Compound	Space group	Case	Functional	Remark	low-frequency dielectric constant	experimental value
ScNO4	I4_1/amd	-	PBEsol	-	17	-
LiTaS3	R3c	-	r²SCAN	doubtful	74	-
In3Al5N8	Pm	on the lattice of Ga3Al5N8	r²SCAN	-	8	-
ordered YSc0.5In0.5N2	C2/m	-1% biaxial strain in the (100) plane	PBE	-	50	-
sulvanite-type copper tantalum sulfide	P-43m	-	PBEsol	-	7	-
β1-K2ThF6	-	-	PBEsol	-	9	-
h-magnesium monoxide	P6_3/mmc	+1.5% uniaxial strain along [0001]	PBE	-	8	unstrained MgO (phase not stated): static permittivity = 10 (single crystal, 77 K)
cristobalite-like boron orthophosphate	-	-3% biaxial strain in the (001) plane, other dimensions held	PBE	-	5	-
ordered Sn0.25Ge0.5Si0.25O2	Cmmm	-1.5% uniaxial strain along [100], other dimensions held	PBEsol	-	15	-
anhydrous lithium hydroxide	P4/nmm	-0.75% uniaxial strain along [100]	PBE+D3(BJ)	-	7	-
CsAu3Se2	P-3m1	-0.75% biaxial strain in the (10-10) plane	PBEsol	-	10	-
ordered ZnS0.5Se0.5	R3m	-	PBEsol	-	10	-
normal spinel magnesium gallium oxide	-	at 3 GPa	PBEsol	-	10	MgGa2O4 (spinel, Fd-3m) at ambient pressure: static permittivity = 9.3 (maximum value among ceramics)
ordered Sc0.5In0.5N	R-3m	-	PBE	-	47	-
YScSi2O7	C2	+2.4% biaxial strain in the (001) plane	r²SCAN	-	10	-
ordered Mg0.5Zn0.5O	R-3m	-	PBEsol	-	16	-